Task: estimate the PBEsol result for SbBN2 (R3m) (-0.8% biaxial strain in the (0001) plane).
Answer: strain perpendicular to the (0001) plane 0.127 %

Q: What does PBE+D3(BJ) give for Mo4S4Se3Te (P3m1) (+0.75% biaxial strain in the (0001) plane)?
A: The strain perpendicular to the (0001) plane is -0.283 %.

Q: What does PBEsol give for kappa-W₄Hf₉S (+1% biaxial strain in the (0001) plane)?
A: The strain perpendicular to the (0001) plane is -0.821 %.

Task: estimate the PBEsol result for Ga₆AsN₅ (P31m) (-1.2% biaxial strain in the (0001) plane).
Answer: strain perpendicular to the (0001) plane 0.582 %